Simulation summary

compound & system & method & remark & result \\
\hline
the reaction CHCHCHCHCHO* → CHCHCHCHCO* + H* on Co(0001) & - & rev-vdW-DF2 & this method missed its lab check & activation barrier from the adsorbed reactant 0.27 eV \\
reaction MoCp2Cl* → MoCpCl* + (Cp)* on Mo(110) & - & rev-vdW-DF2 & this method missed its lab check; further bonds break past the saddle & activation barrier from the adsorbed reactant 0.51 eV \\
surface reaction CHCC_ads → CH_ads + C2_ads over Ru(10-15) & - & r2SCAN+rVV10//rev-vdW-DF2 & the same calculation in rev-vdW-DF2 missed its lab check & activation barrier from the adsorbed reactant 1.10 eV \\
reaction Mo(N(CH3)2)4(NH)* → Mo(N(CH3)2)3(NH)* + N(CH3)2* on Mo/N-terminated β-Mo2N(001) & - & r2SCAN+rVV10//rev-vdW-DF2 & the same calculation in rev-vdW-DF2 missed its lab check & activation barrier from the adsorbed reactant 0.36 eV \\
the reaction SiH2I2* → SiH2I* + I* on Ni/Si-terminated NiSi(111) precovered with 2.6 Si per nm² & 1.16 nm² cell & r2SCAN+rVV10//rev-vdW-DF2 & the same calculation in rev-vdW-DF2 missed its lab check on clean surfaces' barriers & activation barrier from the adsorbed reactant 0.49 eV; reverse activation barrier from the separately adsorbed products 1.53 eV; energy of the transition state relative to the gas-phase reactant -0.12 eV \\
Si2H6* → SiH3SiH2* + H* on the Si-terminated C54-TiSi2(111) surface & - & r2SCAN+rVV10//rev-vdW-DF2 & the same calculation in rev-vdW-DF2 missed its lab check & activation barrier from the adsorbed reactant 0.05 eV; energy of the transition state relative to the gas-phase reactant -0.56 eV \\
reaction Ir(EtCp)(chd)* → Ir(EtCp)* + chd* on Ir(111) & chd: 1,3-cyclohexadiene & r2SCAN+rVV10//rev-vdW-DF2 & the same calculation in rev-vdW-DF2 missed its lab check; the path may rise further; only an estimate, as no saddle converged & activation barrier from the adsorbed reactant 0.66 eV; energy of the transition state relative to the gas-phase reactant -1.05 eV \\
reaction AlCpI* → Al(Cp)* + I* on Al/Rh-terminated RhAl(110) & - & r2SCAN+rVV10//rev-vdW-DF2 & the same calculation in rev-vdW-DF2 missed its lab check; the barrier may be far too high, as the path may not begin at the reactant's lowest pose & activation barrier from the adsorbed reactant 0.64 eV \\